According to HSE, the Y_Zr-Y_Zr associate in baddeleyite (zirconium dioxide) (charge -1, spin 1/2, about C1 symmetry, nucleus: Y with 7 O at 2.18 to 2.32 Å, part of the defect, 2.27 Å from the atom with the most spin) (remark: this charge is never the stable one; the isotropic part lacks core polarization) has a smallest-magnitude principal value of the ⁸⁹Y hyperfine tensor of 4.37 MHz, a ⁸⁹Y hyperfine A-tensor eigenvalue of second-largest magnitude of 4.81 MHz and an yttrium-89 principal hyperfine coupling of greatest magnitude of 5.23 MHz.

According to HSE, Cu_Y in C-type yttria (charge -1, spin 1/2, on the Y site with 6 O at a mean 2.28 Å, about C1 symmetry, nucleus: Y with 6 O at 2.24 to 2.33 Å, 3.57 Å from the atom with the most spin) (remark: hardly checked against measurements for such a metal; the isotropic part lacks core polarization) has a smallest-magnitude principal value of the ⁸⁹Y hyperfine tensor of -0.78 MHz, a ⁸⁹Y hyperfine A-tensor eigenvalue of second-largest magnitude of -0.90 MHz and an yttrium-89 principal hyperfine coupling of greatest magnitude of -1.37 MHz.